amorphous Hf62Zr38 oxynitride with 47% N
functional: r2SCAN+rVV10
remark: a learned potential made the glass; this method failed its lab check; its conductivities tend to be low
Allen-Feldman thermal conductivity at 300 K: 0.840 W m-1 K-1
α(300 K): 0.345 mm²/s

amorphous Si74Y15Ca11 oxynitride with 48% N
functional: r2SCAN+rVV10
remark: a learned potential made the glass; this method failed its lab check; its conductivities tend to be low
Allen-Feldman thermal conductivity at 300 K: 0.918 W m-1 K-1
α(300 K): 0.454 mm²/s

amorphous B75N15Si10 at 2.356 g/cm³
functional: r2SCAN+rVV10
remark: a learned potential made the glass; this method failed its lab check; its conductivities tend to be low
Allen-Feldman thermal conductivity at 300 K: 1.29 W m-1 K-1
α(300 K): 0.544 mm²/s

amorphous Ti-doped HfO2 (23 cation % Ti)
functional: r2SCAN+rVV10
remark: a learned potential made the glass; this method failed its lab check; its conductivities tend to be low
Allen-Feldman thermal conductivity at 300 K: 0.874 W m-1 K-1
α(300 K): 0.335 mm²/s

amorphous Zr45Ti27Ta21Lu7 oxide
functional: r2SCAN+rVV10
remark: a learned potential made the glass; this method failed its lab check; its conductivities tend to be low
Allen-Feldman thermal conductivity at 300 K: 0.953 W m-1 K-1
α(300 K): 0.379 mm²/s

amorphous Al76B18Si6 oxide
functional: r2SCAN+rVV10
remark: a learned potential made the glass; this method failed its lab check; its conductivities tend to be low
Allen-Feldman thermal conductivity at 300 K: 1.31 W m-1 K-1
α(300 K): 0.551 mm²/s

amorphous As13Ge10Te77
functional: r2SCAN+rVV10
remark: a learned potential made the glass; this method failed its lab check; its conductivities tend to be low
Allen-Feldman thermal conductivity at 300 K: 0.126 W m-1 K-1
α(300 K): 0.109 mm²/s

amorphous SiAlON (21.1 at.% Si, 15.9 at.% Al, 56.7 at.% O and 6.3 at.% N)
functional: r2SCAN+rVV10
remark: a learned potential made the glass; this method failed its lab check; its conductivities tend to be low
Allen-Feldman thermal conductivity at 300 K: 1.08 W m-1 K-1
α(300 K): 0.531 mm²/s

amorphous hafnium tungsten oxide (W/(Hf+W) = 0.4)
functional: r2SCAN+rVV10
remark: a learned potential made the glass; the cells have voids; this method failed its lab check; its conductivities tend to be low
Allen-Feldman thermal conductivity at 300 K: 0.558 W m-1 K-1
α(300 K): 0.268 mm²/s

amorphous Sc6.6O63.6Al11.9Si17.9
functional: r2SCAN+rVV10
remark: a learned potential made the glass; this method failed its lab check; its conductivities tend to be low
Allen-Feldman thermal conductivity at 300 K: 0.951 W m-1 K-1
α(300 K): 0.464 mm²/s

amorphous zinc hafnium tin indium oxide (Hf/(Zn+Hf+Sn+In) = 0.17, Sn/(Zn+Hf+Sn+In) = 0.16, In/(Zn+Hf+Sn+In) = 0.14)
functional: r2SCAN+rVV10
remark: a learned potential made the glass; this method failed its lab check; its conductivities tend to be low
Allen-Feldman thermal conductivity at 300 K: 0.822 W m-1 K-1
α(300 K): 0.306 mm²/s

amorphous S-As-Ag (17 at.% As and 10 at.% Ag, balance S)
functional: r2SCAN+rVV10
remark: a learned potential made the glass; this method failed its lab check; its conductivities tend to be low
Allen-Feldman thermal conductivity at 300 K: 0.185 W m-1 K-1
α(300 K): 0.121 mm²/s

amorphous AlMgON (34.2 at.% Al, 8.5 at.% Mg, 52.1 at.% O and 5.2 at.% N)
functional: r2SCAN+rVV10
remark: a learned potential made the glass; this method failed its lab check; its conductivities tend to be low
Allen-Feldman thermal conductivity at 300 K: 1.49 W m-1 K-1
α(300 K): 0.615 mm²/s